DFT results

Q: What does DFT (PBE) give for a (100) slab of beta-Ga₂O₃ in #12 (6.1 Å thin film)?
A: The surface energy is 0.4 J/m2.

Task: estimate the DFT (PBEsol) result for NiCu₆ intermetallic in #12.
Answer: density of states within about 0.2 eV of the Fermi level 0.433 states/eV per atom